First-principles data

Li-Nb co-doped h-BN-like GaN (8.33% Li, 8.33% Nb of cation sites), constrained to be planar, stress-free, one quasi-random Ga40Li4Nb4N48 cell | r²SCAN+rVV10 (remark: not checked against measurements) | energy relative to the wurtzite phase 263.6 meV per formula unit
gaseous Cu(P(CH3)3)Cp | ωB97X-D3(BJ) | μ<sub>tot</sub> 5.79 D